{"compound": "Mg3PtPd", "space_group": "Cmcm", "method": "optPBE-vdW", "density of states N(E) averaged over approximately E_F ± 0.2 eV [states/eV per atom]": 0.360}
{"compound": "Rb6TaNbSe6Te2", "space_group": "Cm", "method": "HSE06", "formation energy from the elements [eV atom⁻¹]": -1.2}
{"compound": "BaO", "space_group": "P42/mnm", "method": "WC", "remark": "doubtful: it includes the strain energy of another functional's geometry", "formation energy from the elements [eV atom⁻¹]": -2.5, "experiment": "BaO (Fm-3m): formation enthalpy = -553.5 kJ/mol"}
{"compound": "Ba3Ag4Sn2", "space_group": "C2/m", "system": "(110) surface, 8.9 Å film", "method": "PBEsol", "specific surface energy [J/m2]": 0.8}
{"compound": "Sn2GeSi", "space_group": "P21/m", "system": "(001)-oriented surface, hydrogen-terminated film, 20.9 Å thick", "method": "optB86b-vdW", "ionization potential (IP) [eV]": 4.5}
{"compound": "NpAsS", "space_group": "P4/nmm", "system": "neutral S_As, 24 atoms per supercell, pure elements as reference", "method": "HSE06", "remark": "doubtful: it includes the strain energy of another functional's geometry", "formation energy [eV]": -0.7}
{"compound": "Au5Ga2Ge2", "space_group": "C2/m", "method": "r2SCAN", "formation energy from the elements [eV atom⁻¹]": 0.0}
{"compound": "In2GaP2As", "space_group": "I-4m2", "system": "(100) surface, 4.1 Å film", "method": "PBEsol", "specific surface energy [J/m2]": 0.5}
{"compound": "TiMo2Si2C5", "space_group": "R3m", "system": "neutral V_Mo (site 2 of 2), 40-atom simulation cell", "method": "r2SCAN", "mean radial displacement of the defect's first coordination shell (positive outward) [Å]": 0.223, "max. displacement of host atoms [Å]": 0.401}
{"compound": "Ti2Te3", "space_group": "C2/m", "system": "(010) surface, 5.6 Å film", "method": "r2SCAN", "WF [eV]": 4.4}
{"compound": "BiGaO3", "space_group": "P21/c", "method": "HSE06", "formation energy from the elements [eV atom⁻¹]": -1.5}
{"compound": "CsRbCa2H6", "space_group": "Fm-3m", "method": "vdW-DF", "bulk modulus B [GPa]": 23}
{"compound": "HfNb2B4", "space_group": "Immm", "system": "(100)-oriented surface, slab thickness = 7.9 Å", "method": "HSEsol", "remark": "doubtful: it includes the strain energy of another functional's geometry", "specific surface energy [J/m2]": 3.8}
{"compound": "In5NP4", "space_group": "I-4", "system": "neutral In vacancy (next to 1 N), 30-atom cell", "method": "N12", "remark": "doubtful", "net spin magnetisation per cell [μ_B]": 0.000, "largest local spin magnetic moment μ_spin [μ_B]": 0.000}
{"compound": "La2Cu4Zn3Ga", "space_group": "P-4m2", "system": "neutral Ga_i, 30 atoms per supercell, pure elements as reference", "method": "LDA", "remark": "doubtful: it includes the strain energy of another functional's geometry", "formation energy [eV]": 0.0}
{"compound": "CdCrF6", "space_group": "R-3", "method": "HSE06", "remark": "doubtful", "calculated width of the largest electronic gap close to E_F [eV]": 3.146}
{"compound": "CaRh2Al2", "space_group": "P4/nmm", "system": "(100)-oriented surface, slab thickness = 8.5 Å", "method": "LDA", "remark": "doubtful: it includes the strain energy of another functional's geometry", "specific surface energy [J/m2]": 1.7}
{"compound": "TaIr3Al2", "space_group": "P4/mmm", "system": "In_Al, on 1 of 8 sublattice sites", "method": "PBEsol", "ΔE_sub [eV]": 2.5}
{"compound": "HfZr5N3", "space_group": "Cmmm", "system": "neutral V_Zr (site 2 of 4), 36 atoms per supercell, pure elements as reference", "method": "PBEsol", "formation energy [eV]": 4.2}
{"compound": "ScMnGe", "space_group": "P-62m", "method": "HSE06", "density of states N(E) averaged over approximately E_F ± 0.2 eV [states/eV per atom]": 0.436, "spin polarization near the Fermi level [%]": -22.06, "largest local spin magnetic moment μ_spin [μ_B]": 3.771}
{"compound": "Hg2Cd3S3Te2", "space_group": "Cm", "method": "r2SCAN", "cell parameter a [Å]": 7.530, "b-axis length [Å]": 4.360, "c [Å]": 18.02, "volumetric mass density [g/cc]": 6.176, "average nearest-neighbor distance ⟨d_NN⟩ [Å]": 2.604, "mean separation ⟨d⟩ between cadmium and its 4 closest neighbors [Å]": 2.660}
{"compound": "La5Ru3Ga2", "space_group": "I213", "system": "neutral V_La (16-fold site), 40-atom simulation cell", "method": "HSE06", "calculated E_LUMO − E_HOMO [eV]": 0.000}
{"compound": "Zn3Si3WO12", "space_group": "R3", "system": "Ga_Si, on 1 of 6 sublattice sites", "method": "HSE06", "cell parameter a [Å]": 10.99, "c [Å]": 7.462, "average of the 4 shortest interatomic distances from the doping site [Å]": 1.842, "lattice volume change on a per-atom basis [%]": 1.909}
{"compound": "ZrTe3", "space_group": "P21/m", "system": "two-dimensional crystal, 1-layer slab", "method": "rVV10", "calculated bandgap [eV]": 0.0, "experiment": "bulk ZrTe3 (monoclinic, P21/m): band gap = 0 eV (a metal, no gap)"}
{"compound": "AgCdInSe3", "space_group": "Cm", "method": "PBEsol", "formation energy from the elements [eV atom⁻¹]": -0.4}
{"compound": "BiSb3Se4Te2", "space_group": "Cm", "method": "PET-OMat-S+D3(BJ) (machine-learned potential)", "formation energy from the elements [eV atom⁻¹]": -0.2}
{"compound": "RbAgO2", "space_group": "Cmcm", "method": "AM05", "formation energy from the elements [eV atom⁻¹]": -0.7}
{"compound": "NbCoNiAl", "space_group": "F-43m", "method": "TM", "density of states N(E) averaged over approximately E_F ± 0.2 eV [states/eV per atom]": 0.802, "⟨v_F⟩ [10⁵ m/s]": 2.534, "spin polarization near the Fermi level [%]": -55.01, "largest local spin magnetic moment μ_spin [μ_B]": 1.038}
{"compound": "Sc2Ni6Si", "space_group": "C2/m", "system": "(100)-oriented surface, slab thickness = 8.3 Å", "method": "PBEsol", "WF [eV]": 4.1}
{"compound": "NaBeP", "space_group": "P-6m2", "system": "Al_Be, Al doping level: 8.33%", "method": "HSE06", "calculated width of the largest electronic gap close to E_F [eV]": 1.044, "calculated E_LUMO − E_HOMO [eV]": 0.000}
{"compound": "MnCoGe", "space_group": "P63/mmc", "system": "Pb substituting for Ge, 1 in 12", "method": "r2SCAN", "density of states N(E) averaged over approximately E_F ± 0.4 eV [states/eV per atom]": 0.460, "spin polarization near the Fermi level [%]": -13.57, "net spin magnetisation per cell [μ_B]": 52.69, "largest local spin magnetic moment μ_spin [μ_B]": 3.678}
{"compound": "FeCo3B4", "space_group": "Cm", "method": "PET-OMat-S (machine-learned potential)", "volume per atom [Å³/atom]": 8}